Calculated properties

- pristine tungsten (110) substrate, surface W atom (bonded to 10 W, and to Ti and I of the adsorbate; level with the adsorbate-free surface's top heavy atom; one of 4 alike) beside reacted TiI4 (split into I3Ti (on W) and I (on W)), coverage 0.88 per nm²: PBEsol ΔSCF on r2SCAN+rVV10 geometries (remark: its lab check passed, but had no case like this; other products may be lower) binding energy of the W 4f7/2 photoemission line (zero at the Fermi level, calibrated using one measured line) 31.12 eV, ΔE$_{B}$(W 4f7/2) relative to the substrate line -0.27 eV